When IrNi3SiGe3 (space group Pm) is calculated with MACE-MPA-0 (machine-learned potential), the ΔH_f is -0.37 eV atom⁻¹.
When orthorhombic V2FeCd2O8 (space group Cmce, no. 64) is calculated with PBE+U, the ΔH_f is -1.98 eV atom⁻¹.
We ran MACE-MPA-0 (machine-learned potential) on orthorhombic Al3RhTi2 (space group Pmm2, no. 25) and found that its ΔH_f is -0.56 eV atom⁻¹.
We ran MACE-MPA-0 (machine-learned potential) on monoclinic VTaLi2N4 (space group C2/m, no. 12) and found that its ΔH_f is -0.90 eV atom⁻¹.